First-principles data

At the r2SCAN with HSE06 band edges level, N on O's site in LaV2O6(IO3) (Pbcm) (site 4d at 0.46 0.78 0.25, in equilibrium with the phases into which the crystal would decompose) (remark: further charges may be stable) shows a formation energy with Fermi level at valence band top (charge +3) of 1.51 eV, a formation energy with Fermi level at valence band top (charge +2) of 2.55 eV, a formation energy with Fermi level at valence band top (charge +1) of 3.84 eV, a formation energy with Fermi level at valence band top (charge 0) of 5.70 eV and a formation energy with Fermi level at valence band top (charge -1) of 7.35 eV.